Computed values

| compound | space group | functional | net spin moment [μB/atom] |
|---|---|---|---|
| InAl₇Si₁₆O₄₈ | P1 | r2SCAN+rVV10 | 0.00 |
| Ga₇Au₄Y₃ | C2/m | r2SCAN meta-GGA | 0.00 |